First-principles data

1. wurtz-stannite Cu2HgSiS4, Re_Hg, 1 of 4 replaced: r2SCAN+D3(BJ)-ATM total magnetic moment per cell 1 μB, maximum atom-resolved spin moment 0.349 μB
2. rhombohedral Cl6 K2 Na1 Sb1 (space group R3), neutral V_K (site 1 of 2), cell size N_atoms = 30: TASK total magnetic moment per cell 1 μB, maximum atom-resolved spin moment 0.254 μB